First-principles data

formula; space group; case; theory; remark; formation energy [eV per atom]
SnPtS2Se2; Cm; sheet, 1 layer; rVV10; -; -0.30
Y₆Ni₆Al₂Ga; #71; -; DFT (PBEsol); -; -0.56
ScNb2Si2; P4/mbm; -; DFT (PBEsol); -; -0.79
Ti6Co5Cu; Immm; -; DFT (PBEsol); -; -0.35
ScCu2Al3; P6/mmm; -; HSE06 hybrid DFT; -; -0.37
PtSbSe; #198; -; r2SCAN meta-GGA; doubtful: it includes the strain energy of another functional's geometry; -0.47
TiTaWRu; #99; -; DFT-LDA; doubtful: it includes the strain energy of another functional's geometry; -0.32
Pu₂Rh₂In; #127; -; r2SCAN meta-GGA; -; -0.69
In₅AlAs₆; #146; -; PET-OMAD-S (machine-learned potential); -; -0.23
ordered Pb₂SnSTe₁.₅Se₀.₅; #38; -; DFT (PBEsol); -; -0.36
Ga2PSb; Cm; -; DFT (PBEsol); -; -0.22
V4Pd3; P6/mmm; -; RPA@r²SCAN; -; -0.06